Calculated properties

r²SCAN+rVV10 predicts that AlSb (aluminum antimonide) in P42/mnm has an average Bader volume per Al atom of 10.5 Å3 and an average Bader volume per Sb atom of 50.8 Å3. r2SCAN predicts that K3 N1 O3 in I4cm has an average Bader volume per K atom of 21.1 Å3, an average Bader volume per N atom of 14.0 Å3 and an average Bader volume per O atom of 18.5 Å3.